Calculated properties

| Formula | System | Method | Remark | Result |
|---|---|---|---|---|
| OH-terminated SiO2(101) (α-cristobalite, single silanols, 4.9 OH nm⁻²) | etch step (*O)2SiF2 + SF4(g) → (*O)SiF3 + *OSF3 (SF4 breaking the Si-O back bond; once the site has reacted with 1 HF), 1.63 nm² supercell | r²SCAN+rVV10 | - | vacuum-aligned HOMO level of the starting slab -8.20 eV; lowest unoccupied level of the slab relative to the vacuum level before reaction -1.59 eV; outward supercell dipole with surface-bound products minus that of the starting surface -0.08 e Å |
| Si(100)-(2×1) surface with one OH and one H per dimer and all OH groups aligned on one side of the row | full inhibitor layer of butanethiol (bound by BuSH + OH* → C4H9S* + H2O), A = 1.18 nm², θ = 3.4 molecules nm⁻² | r²SCAN+rVV10 | this layer may not form | top of the occupied states of the slab on the absolute (vacuum) energy scale -4.66 eV; LUMO energy of the slab relative to the vacuum level -3.24 eV |